First-principles data

cubic TiIrZnGa (space group F-43m), (110) surface, film thickness 6.5 Å by MACE-MPA-0 (machine-learned potential) → surface energy 1.30 J/m²
Ba4PbAt4, (001) slab, thickness t ≈ 11 Å (ordered-cell indices), I substitution at the outermost At sites by DFT (r2SCAN) → electron affinity 2.59 eV
tetragonal YZnGa2 (space group P4/mmm), Y-site La, 1 in every 8 substituted by r2SCAN+SOC → density of states within about 0.4 eV of the Fermi level 0.345 states/eV per atom
monoclinic BaWN3 (space group C2/m), N-site Se (next to 1 N), 1 in every 18 substituted by DFT (r2SCAN) → substitution energy 0.74 eV